First-principles data

Within ωB97X-D3(BJ), gaseous Mo(C2Me2)(CO)5⁺ (doublet, cation of: (2-butyne)pentacarbonylmolybdenum) is found to have a Hirshfeld charge q(Mo) of 0.34 e, a Hirshfeld charge on the 2-butyne ligand of 0.16 e, a lowest sum of C and O Hirshfeld charges within one carbonyl ligand of 0.07 e, a max. signed Hirshfeld charge on one CO ligand of 0.14 e, a Hirshfeld spin population on the Mo atom of 0.56 and a Hirshfeld spin population on the 2-butyne ligand of 0.19.